{"compound": "CaMg₂Cu₄", "space_group": "#139", "method": "HSE06", "remark": "doubtful: it includes the strain energy of another functional's geometry", "formation energy [eV/atom]": -0.07}
{"compound": "Pb₃STeSe", "space_group": "#12", "method": "PBEsol", "formation energy [eV/atom]": -0.47}